We ran DD-r²SCAN on Ge on Zn's site in zinc-blende ZnSe (F-43m) (in its lowest form at each charge) (remark: not checked against measurements) and found that its isotropic elastic dipole in charge state 0 (positive for lattice expansion) is 6.5 eV.
When Li on a lattice site in cubic niobium (Nb) (No. 229) is calculated with r2SCAN (remark: the same calculation in PBEsol missed its lab check), the isotropic elastic dipole (positive for lattice expansion) is -3.0 eV.
When Pt on the Ga site in zinc blende gallium phosphide (No. 216) (in its lowest form at each charge) is calculated with DD-r²SCAN (remark: the spin is unsure; not checked against measurements), the isotropic elastic dipole in charge state 0 (positive for lattice expansion) is -0.7 eV.
When Pt on a lattice site in bcc iron (No. 229) is calculated with PBEsol (remark: the same calculation in RPBE missed its lab check), the isotropic elastic dipole (positive for lattice expansion) is 10.6 eV.
We ran r2SCAN on Ni on the In site in zinc blende indium phosphide (No. 216) (in its lowest form at each charge) and found that its isotropic elastic dipole in charge state 0 (positive for lattice expansion) is -8.7 eV.
When Ir on a lattice site in germanium-I (in its lowest form at each charge) is calculated with HSE06, the triply degenerate eigenvalue of the elastic dipole tensor (q = +1, EF = Ev, > 0 for dilatation of the crystal) is -1.5 eV.
When Re on Ga's site in zinc-blende GaAs (F-43m) (in its lowest form at each charge) is calculated with DD-r²SCAN, the isotropic elastic dipole in charge state 0 (positive for lattice expansion) is -0.3 eV.
We ran PBEsol on a K interstitial defect in c-boron arsenide (in the lowest form on its migration path) (remark: not checked against measurements) and found that its triply degenerate eigenvalue of the elastic dipole tensor (q = +1, EF = Ev, > 0 for dilatation of the crystal) is 26.3 eV.
When Al on Zn's site in ZnTe (F-43m) (in its lowest form at each charge) is calculated with r2SCAN (remark: not checked against measurements), the triply degenerate eigenvalue of the elastic dipole tensor (q = +1, EF = Ev, > 0 for dilatation of the crystal) is 2.3 eV.
We ran HSE06 on a Be interstitial defect in cubic boron nitride (BN) (No. 216) (in the lowest form on its migration path) (remark: not checked against measurements) and found that its triply degenerate eigenvalue of the elastic dipole tensor (q = +2, EF = Ev, > 0 for dilatation of the crystal) is 16.3 eV.
When a Zn interstitial defect in cubic calcium fluoride (CaF2) (No. 225) (in the lowest form on its migration path) is calculated with r2SCAN (remark: not checked against measurements), the isotropic elastic dipole in charge state 0 (positive for lattice expansion) is 12.3 eV.